First-principles data

HSE06-D3(BJ)//r2SCAN+rVV10 run on a-HfO2 with a surface OH coverage of 6.7 per nm², H2O adsorbed on a full inhibitor layer of 1,2,4-triazole (bound by triazole + OH* → C2H2N3* + H2O; 4.2 per nm²), A = 1.19 nm² per cell (remark: r2SCAN+rVV10 missed its lab check on layers' densities and losses; one patch of a glass that a learned potential made) finished: molecular ΔE_ads (negative for binding) = -0.82 eV
ωB97M-V//r2SCAN+rVV10 run on amorphous SiO2 with 4.1 OH per nm², tris(methylcyclopentadienyl)yttrium adsorbed on a full inhibitor layer of (dimethylamino)trimethylsilane (bound by SiMe3(NMe2) + H* → SiC3H9* + C2H7N; 2.8 per nm²), less one molecule per cell,, 1.45 nm² cell (remark: not checked against measurements; one patch of a glass that a learned potential made; the slab has a lower form) finished: molecular ΔE_ads (negative for binding) = -1.08 eV
optB88-vdW//r2SCAN+rVV10 run on amorphous MoO3 with an OH density of 4.1 nm⁻², as a model of native Mo oxide, MoCl5 adsorbed on a full inhibitor layer of pyridine (bound by pyridine → C5H4N* + H*; 2.0 per nm²), A = 1.46 nm² per cell (remark: not checked against measurements; includes a rearrangement of the surface; its electronic state is in doubt; one patch of a glass that a learned potential made) finished: molecular ΔE_ads (negative for binding) = -2.17 eV
r2SCAN+rVV10 run on bare TiN(100), (cyclopentadienyl)tris(dimethylamido)zirconium adsorbed on a full inhibitor layer of butanethiol (bound by BuSH → C4H9S* + ½ H2; 5.6 per nm²), 1.78 nm² cell (remark: not checked against measurements; the reference layer relaxed to a lower form) finished: molecular ΔE_ads (negative for binding) = -0.55 eV
HSE06-D3(BJ)//r2SCAN+rVV10 run on amorphous Al2O3 with 7.2 OH per nm², WOCl4 adsorbed on a full inhibitor layer of aniline (bound by aniline + OH* → C6H6N* + H2O; 4.5 per nm²), less one molecule per cell,, 1.11 nm² cell (remark: not checked against measurements; its electronic state is in doubt; one patch of a glass that a learned potential made; the slab has a lower form) finished: molecular ΔE_ads (negative for binding) = -0.75 eV
optB88-vdW//r2SCAN+rVV10 run on W(110)-(2×1)-O (0.5 ML, threefold hollow sites), tricarbonyl(trimethylenemethane)ruthenium adsorbed on a full inhibitor layer of (dimethylamino)trimethylsilane (bound by SiMe3(NMe2) → SiC3H9* + C2H6N*; 1.2 per nm²), A = 1.70 nm² per cell (remark: not checked against measurements; the inhibitors move aside, over an unknown barrier) finished: molecular ΔE_ads (negative for binding) = -0.44 eV
RPBE//r2SCAN+rVV10 run on clean Cu(111), H2O adsorbed on a full inhibitor layer of benzenethiol (bound by PhSH → C6H5S* + ½ H2; 5.4 per nm²), A = 1.48 nm² per cell (remark: r2SCAN+rVV10 missed its lab check on layers' densities and losses; includes a rearrangement of the surface) finished: molecular ΔE_ads (negative for binding) = 0.80 eV
rev-vdW-DF2//r2SCAN+rVV10 run on clean Ru(0001), HfCl4 adsorbed on a full inhibitor layer of benzenethiol (bound by PhSH → C6H5S* + ½ H2; 1.9 per nm²), A = 1.57 nm² per cell (remark: not checked against measurements) finished: molecular ΔE_ads (negative for binding) = -0.73 eV
r2SCAN+rVV10 run on Si(100)-(2×1) surface with one OH and one H per dimer and all OH groups aligned on one side of the row, MoCl5 adsorbed on a full inhibitor layer of (dimethylamino)trimethylsilane (bound by SiMe3(NMe2) + H* → SiC3H9* + C2H7N; 3.4 per nm²), A = 1.18 nm² per cell (remark: not checked against measurements) finished: molecular ΔE_ads (negative for binding) = -0.66 eV